When Ir(acac)3 adsorbed on Si-precovered Ir(111) (15.5 Si/nm²) (1.61 nm² cell, acac: acetylacetonate) is calculated with rev-vdW-DF2 (remark: this method missed its lab check on clean surfaces; it binds differently on the clean surface), the adsorption energy relative to that on the clean surface (positive = destabilized) is 1.52 eV.
We ran r2SCAN+rVV10//rev-vdW-DF2 on Ru(EtCp)(dmpd) adsorbed on Ru(0001) precovered with 0.6 dmpd per nm² (1.59 nm² cell, dmpd: 2,4-dimethylpentadienyl) (remark: the same calculation in rev-vdW-DF2 missed its lab check on clean surfaces; it binds differently on the clean surface) and found that its adsorption energy relative to that on the clean surface (positive = destabilized) is 0.31 eV.